## Ba2CuSr2 [P4/mmm], point defect Cu_i^{×}, relative to the pure elements, supercell of 30 atoms
r²SCAN+rVV10 results
energy of formation: 0.32 eV

## Fe2O7PV, (010)-oriented film, ~8 Å thick ({11-20} of the parent hexagonal lattice), outermost O replaced by S
PBEsol results
total magnetic moment per atom: 0.73 Bohr magnetons per atom